- CH₂NH on θ-CuAl₂(101), Al/Cu termination: rev-vdW-DF2 (remark: this method missed its lab check on binding energies) harmonic free energy of adsorption at 10 Pa (200 °C) -0.31 eV, harmonic free energy of adsorption at 10 Pa (300 °C) -0.04 eV, harmonic free energy of adsorption at 10 Pa (400 °C) 0.23 eV
- bilayer of HfSSe (S-Hf-Se from the bottom) with its upper layer shifted 5/12 of the cell's long diagonal from AbC CaB stacking, stacking letters run upward from the bottom, anion sites capitalized, AbC AbC falls at 1/3: r2SCAN+rVV10 (remark: not checked against measurements) energy relative to AbC AbC stacking 11.25 meV per unit cell, interlayer spacing between the facing atomic planes 3.152 Å, electrostatic potential step (vacuum above minus below) -90.4 mV
- (111) face of TiN with NH filling all positions of the missing next nitrogen layer, surface N atom (bonded to 3 Ti; accepting an H bond from N; 0.1 Å below the adsorbate-free surface's top heavy atom) beside reacted NH2 (turned into NH3 (with H from the slab, with no bond to the surface)), 1.08 nm⁻² coverage: PBEsol ΔSCF on r2SCAN+rVV10 geometries (remark: its lab check passed, but had no case like this; an idealized termination; other products may be lower) core-level N 1s binding energy (from the Fermi level, calibrated to one measured line) 395.88 eV, core-level N 1s binding-energy shift (relative to the substrate's own line) -1.56 eV
- hexafluorobutadiene adsorbed on GaN(0001), with NH2 on three in four of the top Ga atoms and NH3 on the rest, coverage 0.95 per nm², intact: r2SCAN+rVV10 in VASP (remark: not checked against measurements; the slab has an unscreened polarization field; at best metastable, as a reacted form is lower in r2SCAN+rVV10) adsorption energy (negative if bound) -0.52 eV
- beta-Ga2O3 (C2/m), vanadium (V, which isn't a vacancy) on Ga's site, on the Ga site with 4 O neighbours at a mean 1.84 Å, net spin 0 μB at charge +2 and 1 μB at charge +1, in a metastable form at charge +1: HISS (remark: this method missed its lab check) transition level above valence band (+2/+1) 2.11 eV, transition level below conduction band (+2/+1) 3.28 eV
- interstitial O in amorphous In-Ga-Zn oxide (In:Ga:Zn = 2:1:2), at a site where it rests at charge 0 as a peroxide ion, with O bonded to Zn at 1.94 Å, Zn at 1.95 Å, and O bonded to Ga at 1.90 Å, Zn at 2.10 Å, Fermi level at the conduction band minimum, against ½O2: r2SCAN (remark: a learned potential made the glass; not checked against measurements, and a related check on crystals missed; one site in one model; includes a lasting rearrangement of the glass) formation energy (charge -2) -0.52 eV
- third transition state for Si–N bond cleavage by aqueous HF₂⁻ in the silicon nitride cluster model Si(NHSiH₃)(OH)₂-NHSiH₃, 3 further explicit waters, etchant at 1 mol/L, associative path; at this point: Si-N breaks: ωB97M-V/SMD//B3LYP-D4 Si-N Wiberg bond order (bond to the leaving group) 0.17, intrinsic atomic orbital charge on the central Si 1.89 e, intrinsic atomic orbital charge on the leaving N -0.99 e
- added helium atom in amorphous Ta₃₆Si₁₄N₅₀, in one cell, at the highest saddle of the easiest endless path, with nearby atoms Ta 1.88, N 1.96, N 1.97, N 1.99, N 2.16, Ta 2.29, Ta 2.41 Å away, without zero-point energy: r2SCAN (remark: not checked against measurements; a cell of the glass isn't fully settled; the settled glass's own saddles weren't calculated, which makes the barrier unsure; for H in metallic glasses such barriers are mostly above the measured ones; a learned potential made the glass) activation energy of permeation (per atom, from He gas) 3.50 eV, activation energy of diffusion 2.92 eV
- HfO₂ on Al₂O₃ (both amorphous), O atom (bonded to 3 Al at 1.73 to 1.94 Å; 3.7 Å from the defect's centre; 3.7 Å into the amorphous Al2O3 from the interface) at interstitial H (charge -1; 4.7 Å into the amorphous Al2O3 from the interface) in a stack: PBEsol ΔSCF on HSE06 geometries (remark: atoms' shifts narrowly missed their lab check; one small model of the interface) final-state (screening) part of the O 1s shift (relative to the same atom without the defect) -0.04 eV
- reaction TaI5(g) + 3/2 [AlI3]2(g) + 7 H2(g) → Al3Ta(s) + 14 HI(g): ωB97M(2) with measured sublimation enthalpies and rev-vdW-DF2's formation energy of the solid (remark: the same calculation in ωB97M-V missed its lab check) reaction enthalpy at 298 K 12.30 eV
- amorphous In-Ga-Zn oxide (In:Ga:Zn = 2:3:1), O atom (bonded to 1 In and 2 Ga; 2.82 Å from the defect) at an O vacancy (charge +2; the missing O was bonded to 2 In and 2 Ga; nearest metals Ga at 2.1 Å, In at 2.3 Å, Ga at 2.4 Å, In at 2.7 Å and Ga at 3.3 Å): r2SCAN (remark: not checked against measurements; a learned potential made the glass; without the cell's charged background, about 0.2 eV higher per unit of positive charge; with the core hole its sign may differ) initial-state O 1s binding-energy shift (relative to its element's mean in the defect-free film) -0.26 eV, initial-state O 1s binding-energy shift (relative to the same atom without the defect) 0.38 eV
- Ag in place of one Si atom in the top plane of the Si/Ti-terminated Ti5Si3(0001) surface, Ag relaxes off the site: RPBE on rescaled rev-vdW-DF2 geometries (remark: the same calculation in rev-vdW-DF2 missed its lab check on pure metals) substitution energy (Ag taken from solid Ag, Si returned to solid Si) 1.64 eV, segregation energy (from the like site 5.1 Å deep, negative if this site is favored) -1.19 eV
- clean (10-10) surface of β-Si₃N₄, C atom (bonded to 3 H and O) of intact adsorbed MeOH, 0.76 nm⁻² coverage: PBEsol ΔSCF on r2SCAN+rVV10 geometries (remark: not checked against measurements; less sure, as electrons probably drifted into a level that the hole pulls down) core-level C 1s binding-energy shift (relative to C bonded to 3 H and O in gaseous MeOH) 1.31 eV
- Ru (P6₃/mmc, hexagonal), interstitial-interstitial C–N complex, pair at 4.29 Å in a cell of 96 lattice sites, no bridging host atoms, 6 Ru in the first shell of C, 6 in that of N: r2SCAN (remark: not checked against measurements; may not be converged with the k-mesh) binding energy (positive if they attract) 0.019 eV
- Si(111), with one F on each top Si atom, C atom (in C2H6AlCl; bonded to 3 H and Al; one of 2 alike) of reacted AlMe2Cl (turned into C2H6AlClF (with F from the slab, on Si)), coverage 0.87 per nm²: HSE06 ΔSCF on r2SCAN+rVV10 geometries (remark: not checked against measurements; an idealized termination; other products may be lower) core-level C 1s binding-energy shift (relative to C bonded to 3 H and Al in gaseous AlMe2Cl) -0.79 eV
- gas-phase abstraction reaction of VCl₄ with CH₃ to give VCl₃ and CH₃Cl: ωB97M-V//ωB97X-D3(BJ) (remark: this method missed its lab check on transition metals' reaction enthalpies) reaction enthalpy at 298 K -86.7 kJ/mol, Gibbs energy of reaction at 100 °C and 1 bar -93.7 kJ/mol, Gibbs energy of reaction at 200 °C and 1 bar -95.0 kJ/mol, Gibbs energy of reaction at 300 °C and 1 bar -95.9 kJ/mol, Gibbs energy of reaction at 400 °C and 1 bar -96.7 kJ/mol